DFT results

Calculations on a bilayer of GaSe-type In2SSe (Se-In-In-S from the bottom) on InSe in AbbA CaaC stacking (sites lettered from the bottom, anions in capitals, strained to a common lattice) with HSE06 on r2SCAN+rVV10 geometries (remark: not checked against measurements) yield a valence band maximum relative to the vacuum above (at 0.19 of the way from Γ to K) of -6.411 eV, a share of the valence band maximum on layer 1 from the bottom of 50 %, a share of the valence band maximum on layer 2 from the bottom of 50 %, a conduction band minimum relative to the vacuum above (at Γ) of -4.470 eV, a share of the conduction band minimum on layer 1 from the bottom of 35 % and a share of the conduction band minimum on layer 2 from the bottom of 65 %.
Calculations on one F atom replacing one O atom in amorphous In-Ga-Zn oxide (In:Ga:Zn atomic ratio 2:3:1) (at an O site originally bonded to Ga at 1.95 Å, Ga at 2.12 Å, In at 2.13 Å, In at 2.30 Å, Fermi level at the conduction band minimum, against ½F2 and ½O2) with HSE06 (relaxed in HSE06) (remark: a learned potential made the glass; not checked against measurements; one site in one model) yield a formation energy (charge +1) of -0.61 eV and a formation energy (charge -1) of 0.17 eV.
With r2SCAN on r2SCAN+rVV10 geometries, we obtain for the reaction Hf-O + NH3 → Hf-NH2 + H-O of one molecule with one Hf-O bond in non-crystalline HfO₂ (at one 2.25 Å bond picked as typical, with the attacked Hf bonded to 6 O, and the leaving O to 3 Hf at angles of 106° and 140° to the bond) (remark: barely checked against measurements; a learned potential made the glass; other bonds change too; probably about 0.2 eV too low, to judge by coupled cluster on molecules; the search is unsure in glasses with a metal; the attacked bond doesn't fully break) a transition-state energy (relative to the free gas and the empty glass) of 2.79 eV.
Calculations on wurtzite GaN with Dy on 4.17% of the cation sites (stress-free, one quasi-random Ga46Dy2N48 cell) with r2SCAN+rVV10 (remark: this method missed its lab check) yield an optical permittivity perpendicular to c of 5.50 and an optical permittivity along c of 5.65.